At the r2SCAN level, Ga3BNP3 [Amm2] shows an energy of formation of -0.38 eV per atom. At the r2SCAN level, Cd2HgZnTe4 [Pmm2] shows an energy of formation of -0.46 eV per atom. At the PBEsol level, CrAu3 [Pm-3m] shows an energy of formation of 0.10 eV per atom. According to PBEsol, Cs2SnCl4IBr [I4mm] has an energy of formation of -1.47 eV per atom. According to vdW-DF-C09, In2PbCl6 [R3] has an energy of formation of -1.45 eV per atom. According to PBEsol, Sr2LaRu3O9 [P-3m1] has an energy of formation of -1.94 eV per atom. According to optPBE-vdW, ordered Sn0.5Ge0.5 [Cm] (remark: doubtful: it includes the strain energy of another functional's geometry) has an energy of formation of 0.20 eV per atom. At the PET-OMAD-S+D3(BJ) (machine-learned potential) level, AgCuCdGeS4 [I-4] shows an energy of formation of -0.44 eV per atom. At the r2SCAN level, ordered Mg0.2Cd0.6Hg0.2Se0.2Te0.8 [Cm] shows an energy of formation of -0.61 eV per atom. According to SevenNet-l3i5 (machine-learned potential), Ir2CoAl3 [P-3m1] has an energy of formation of -0.87 eV per atom. At the rVV10 level, WTiSe3Te [P3m1] shows an energy of formation of -0.56 eV per atom. According to SCAN, FePtSi2 [P4/mmm] (remark: doubtful: it includes the strain energy of another functional's geometry) has an energy of formation of -0.34 eV per atom.